Computed values

- solid Ti2(hmds)2(C3H9NSi)2(NMe2)2 (C3H9NSi has SMILES C[Si](C)(C)[N-2]), molecular crystal, space group C2/c, 2 formula units per primitive cell: rev-vdW-DF2 average titanium–nitrogen bond length 1.937 Å, mean bridged titanium–titanium distance 2.824 Å, shortest nonbonded H...H distance between molecules 2.22 Å, closest approach of carbon and hydrogen atoms in different molecules 2.90 Å, shortest nonbonded C...C distance between molecules 3.72 Å